Calculations on Co6GaAl5 (space group Cmmm) (under biaxial strain of -0.5% in the (001) plane) with r2SCAN yield a volume of 11.2 Å³ per atom.

Calculations on ordered Mg0.4Cd0.2Zn0.4Se (space group I-4m2) (under uniaxial strain of +3.6% in the [100] direction, other dimensions fixed) with r2SCAN yield an effective mass of electrons of 0.15 m_0.

Calculations on aluminium (Al) (space group Ia-3) with PBEsol yield a lowest ω_opt(Γ) (< 0 if imaginary) of -133.5 cm⁻¹.

Calculations on LaCoAs (space group I41md) with LDA (remark: doubtful: it includes the strain energy of another functional's geometry) yield a ΔH_f of -0.86 eV atom⁻¹.

Calculations on PbZn2O3 (space group Immm) with r2SCAN+D3(BJ) yield a directional harmonic mean hole mass ⟨1/m_h*⟩⁻¹ of 0.878 m_0.

Calculations on Rb2Sc2Bi2S (space group I4/mmm) with rVV10 yield a lowest ω_opt(Γ) (< 0 if imaginary) of 49.15 cm⁻¹.

Calculations on ScNiCuAl (space group P-3m1) with PBEsol yield a lowest ω_opt(Γ) (< 0 if imaginary) of 112.8 cm⁻¹.

Calculations on Ag2CuIn3 (space group P3m1) with vdW-DF (remark: doubtful: it includes the strain energy of another functional's geometry) yield a ΔH_f of 0.21 eV atom⁻¹.

Calculations on Ag13In3 (space group Amm2) (+2% strain applied along the [100] axis) with LDA yield an electronic density of states near the Fermi level (within about 0.4 eV) of 0.292 states/eV per atom.

With r2SCAN, we obtain for NpAsS (space group P4/nmm) an electronic density of states near the Fermi level (within about 0.2 eV) of 0.537 states/eV per atom, a spin polarization ratio near the Fermi energy of 68.94 % and a largest local magnetic moment (spin contribution) of 3.546 μB.

With PBEsol, we obtain for ordered In0.5AlGa0.5AsBi (space group Cm) a lowest ω_opt(Γ) (< 0 if imaginary) of 24.27 cm⁻¹, an optical reflectivity at a wavelength of 589 nm of 45.11 %, a refractive index at 589 nm of 4.520, an imaginary part of the refractive index at 589 nm of 1.571, a refractive index at 193 nm of 0.852 and an imaginary part of the refractive index at 193 nm of 2.245.

Calculations on MgTaIr2 (space group Fm-3m) with N12 yield a volume of 15.3 Å³ per atom.

Calculations on In6GaBi (space group P4/mmm) (under biaxial strain of -3% in the (100) plane) with MACE-MPA-0 (machine-learned potential) yield a volume of 27.0 Å³ per atom.

Calculations on TiTa3B4 (space group Pmm2) (-2.4% strain applied along the [001] axis) with r2SCAN yield an electronic density of states near the Fermi level (within about 0.2 eV) of 0.237 states/eV per atom, an elastic strain energy of 10.93 meV atom⁻¹ and an applied uniaxial stress (σ > 0 for tension) of -13.48 GPa.

With r2SCAN, we obtain for WAu2 (space group P6/mmm) a compression modulus of 227 GPa.

Calculations on Ti6AlSn (space group Pmm2) with PET-OMAD-S (machine-learned potential) yield a volume of 16.8 Å³ per atom.

With PBEsol, we obtain for FePd4Ni4 (space group I4/mmm) (ε_biax = +3% in the (110) plane, all other strains zero) an electronic density of states near the Fermi level (within about 0.2 eV) of 1.103 states/eV per atom, a spin polarization ratio near the Fermi energy of -70.62 %, a largest local magnetic moment (spin contribution) of 3.159 μB, an elastic strain energy of 28.10 meV atom⁻¹ and an average in-plane stress (tensile positive) of 11.24 GPa.

Calculations on Sc2GaSb (space group Cmcm) (under uniaxial strain of -3.6% in the [001] direction, other dimensions fixed) with HSEsol yield an electronic density of states near the Fermi level (within about 0.2 eV) of 0.374 states/eV per atom, an elastic strain energy of 13.82 meV atom⁻¹ and an applied uniaxial stress (σ > 0 for tension) of -5.323 GPa.

Calculations on Sr2Pd3ZnGe4 (space group P-4m2) (-0.5% uniaxial strain along [001]) with WC yield an electronic density of states near the Fermi level (within about 0.2 eV) of 0.445 states/eV per atom.

With HSE06, we obtain for Co5AlCu (space group I4mm) a calculated energy gap of 0.00 eV.

Calculations on ordered CaZr0.5Ti0.5O3 (space group P4/mmm) with HSE06 yield a calculated min. direct gap of 3.630 eV.

With HSE06, we obtain for VCr2AlB4 (space group Pmmm) an elastic-constant Debye temperature T_D of 1021 K.

With r2SCAN, we obtain for ordered Si0.5Ge0.4Sn0.1 (space group Imm2) (at 4 gigapascals) a calculated energy gap of 0.16 eV.

With LDA, we obtain for ZrZnInAl (space group Pmmm) a polycrystalline shear wave velocity of 3.225 km/s and an elastic-constant Debye temperature T_D of 410.9 K.